First-principles data

W<sub>10</sub>GeSi<sub>5</sub> [Fmm2, orthorhombic]
functional: PET-MAD-S 1.6 (machine-learned potential)
remark: without LO-TO splitting
highest optical phonon frequency at Γ: 464 cm^-1